1. Ga3PAsSb (P3m1): PET-OMat-S (machine-learned potential) incompressibility 57 GPa
2. ReSTe (R3m, no. 160): PBE+D3(BJ) incompressibility 54 GPa
3. CuZr (Pm-3m, no. 221): DFT-r2SCAN (remark: doubtful) DOS within ~0.2 eV of EF 0.589 states/eV per atom, maximum spin magnetic moment on a single atom 0.395 μB
4. TaK₃Sb₂O₉ (P-3m1, no. 164): MACE-MPA-0+D3(BJ) (machine-learned potential) second-order elastic constant C44 123.0 GPa